Calculated properties

- amorphous In-Ga-Zn oxide (In:Ga:Zn = 1:3:6), Ga atom (with a share of the trapped electrons; neighbours O at 1.86, 1.91 and 1.93 Å; nearest metal Ga at 2.43 Å; 2.82 Å from the defect) at an O vacancy holding one H (charge -1; as H on metal; the missing O was bonded to 1 Ga and 3 Zn; nearest metals Zn at 1.9 Å, Zn at 2.0 Å, Ga at 2.1 Å, Zn at 2.7 Å and Ga at 2.8 Å): r2SCAN ΔSCF (remark: not checked against measurements; a learned potential made the glass; metals trap two of the electrons, and in HSE06 such forms are almost never as stable as charge +1; without the cell's charged background, about 0.2 eV higher per unit of positive charge) core-electron binding energy shift ΔCEBE of Ga 2p from the Ga mean in the defect-free film -0.24 eV